Simulation summary

Sc₈CO₃N₃ (R-3m) / r2SCAN / worst-axis ρ0λ 17.7 ×10⁻¹⁶ Ω m²
Ba3CdU2S9 (P-3m1) / r2SCAN+rVV10 / formation energy from the elements -1.84 eV/atom
intermetallic La₂Mg₄IrPd (Amm2) / r2SCAN / density of states at the Fermi level 0.58 per eV per atom
LiZnPdF6 (P42nm) / r2SCAN shifted to the HSE06 gap / RI (long-wavelength limit) 1.71 / electronic dielectric constant 2.91 / RI at 589 nm 1.76 / long-wavelength birefringence 0.019 / double refraction for 589 nm light 0.009 / threshold energy for direct absorption of 1 per micrometer 2.41 eV